| compound | space group | case | theory | remark | result |
|---|---|---|---|---|---|
| tetragonal V5MoFe2 | I4/mmm, no. 139 | - | HSE06 | - | energy of formation 0.10 eV/atom |
| tetragonal Ca2Sn2Se3S | I4/mmm, no. 139 | - | PBEsol | - | shear modulus (Hill average) 30.02 GPa; Young's modulus (Hill average) 76.40 GPa; highest zone-centre vibration of the computed cell 199.0 cm⁻¹; energy of mixing from CaSnS2 and CaSnSe2 in the P4/mmm structure 4.323 meV/atom; Poisson's ratio (Hill average) 0.273; longitudinal speed of sound in a polycrystal 4.468 km/s |
| orthorhombic Mg2PdGa8 | Cmmm, no. 65 | Cd substitutional on Ga (Cd_Ga) (site 1 of 3), 1 in 24 | r2SCAN | - | density of states within about 0.4 eV of the Fermi level 0.329 states/eV per atom |
| monoclinic BaGeAs2O8 | C2/m, no. 12 | - | PBE0 | - | computed widest gap near the Fermi level 5.878 eV; computed gap between filled and empty levels 5.878 eV |
| orthorhombic Mo4AlSi3Ge4 | Imm2, no. 44 | - | HSE06 | doubtful: it includes the strain energy of another functional's geometry | energy of mixing from MoAlGe and MoSiGe in the I4mm structure -16.33 meV/atom |
| tetragonal ZrTi3O8 | P-4m2, no. 115 | neutral native Ti interstitial (Ti_i), 48-atom cell | r2SCAN+D3(BJ)-ATM | doubtful: the moment doesn't fit the electron count, so bands are partly filled on this k-mesh | computed widest gap near the Fermi level 2.476 eV; computed gap between filled and empty levels 0.000 eV |
| hexagonal CuCNS | P6_3mc, no. 186 | Zn substitutional on Cu (Zn_Cu), 1 in 8 | PBEsol+D3(BJ) | doubtful: it includes the strain energy of another functional's geometry | substitution energy 1.29 eV |
| Ta3Ni | Pm-3n | Fe substituting for Ni, 1 in 8 | PET-OMat-S (machine-learned potential) | - | substitution energy 0.02 eV |
| tetragonal MgHfBi(100) | P4/nmm, no. 129 | 8.7 Å film | vdW-DF3-opt1 | doubtful: it includes the strain energy of another functional's geometry | surface energy 1.18 J/m2 |
| tetragonal ScCoNiGe2 | I-4m2, no. 119 | neutral Sc-on-Ge antisite defect (Sc_Ge), 25-atom cell | PBEsol | - | density of states within about 0.4 eV of the Fermi level 0.750 states/eV per atom; net spin moment of the cell 0.000 μB; largest spin moment on one atom 0.000 μB |
| MgSeO4 | I-4 | (100) surface, 8.1 Å film | vdW-DF3-opt1 | - | computed band gap 3.87 eV |
| monoclinic AgZnPS2O2 | C2, no. 5 | - | PBEsol | - | mean electronic relative permittivity 4.681; long-wavelength refractive index (mean over directions) 2.164 |
| orthorhombic AuAsS | Pca2_1, no. 29 | - | r2SCAN+D3(BJ) | - | volume 21.8 Å³/atom |
| monoclinic SrZrAs2O8 | C2/m, no. 12 | - | PBE0-1/3 | - | computed band gap 7.22 eV |
| hexagonal W2Fe3P | P6_3/mmc, no. 194 | - | r2SCAN | - | lattice constant a 4.737 Å; lattice constant c 7.694 Å |
| trigonal Cs2PbF6(11-20) | P-3m1, no. 164 | 9.6 Å film | HSE06 | - | electron affinity 3.89 eV |